crystal; symmetry; system; functional; result
rock-salt InAs; Fm-3m; -4.5% uniaxial strain along [110], other dimensions held; r2SCAN+D3(BJ); "density of states within about 0.2 eV of the Fermi level 0.489 states/eV per atom; mean Fermi velocity 8.112 10⁵ m/s; uniaxial stress, positive in tension -6.907 GPa"
SrSnC; P4/nmm, tetragonal; -; optB88-vdW; density of states within about 0.2 eV of the Fermi level 0.338 states/eV per atom